According to HSE12s+SOC, the (100) surface of Ca2MgAsSb (Cmc21) (4.4 Å film) has an E_vac − E_VBM of 3.67 eV. At the DFT (LDA) level, the (010) surface of KCl2 (C2/m) (8.7 Å film) shows an E_vac − E_VBM of 5.85 eV. At the r²SCAN+D3(BJ)+SOC level, the (11-20) surface of Ga4NP2As (P3m1) (7.4 Å film) shows an E_vac − E_VBM of 5.43 eV. At the DFT-PBEsol level, the (010) surface of AgCdInSe3 (Cm) (6.4 Å film) shows an E_vac − E_VBM of 5.43 eV. According to N12, the (100) surface of InGa4As4Sb (Imm2) (6.2 Å film) has an E_vac − E_VBM of 4.47 eV. At the DFT-r2SCAN level, the (10-11) surface of ilmenite-type ZnGeO3 (R-3) (12.4 Å film) shows an E_vac − E_VBM of 7.35 eV. At the DFT-r2SCAN level, the Rb2AgNbS4 (0 1 0) surface (No. 70) (film thickness 6.8 Å) shows an E_vac − E_VBM of 4.96 eV. At the HISS+SOC level, the LuInO3 (1 0 0) surface (No. 62) (film thickness 11.4 Å) shows an E_vac − E_VBM of 7.36 eV. At the DFT-r2SCAN level, the SrY2F8 (0 0 1) surface (No. 5) (film thickness 10.3 Å) shows an E_vac − E_VBM of 8.52 eV. According to rVV10, a two-dimensional (2D) nanosheet of BiSbSe2Te (No. 11) (2 monolayers) has an E_vac − E_VBM of 5.53 eV. At the DFT-PBEsol level, the ordered LaAs0.5Sb0.5 (11-20) surface (No. 194) (film thickness 4.4 Å) shows an E_vac − E_VBM of 3.55 eV. According to DFT-r2SCAN, the SrZrPI (11-20) surface (No. 160) (film thickness 4.0 Å) has an E_vac − E_VBM of 2.61 eV.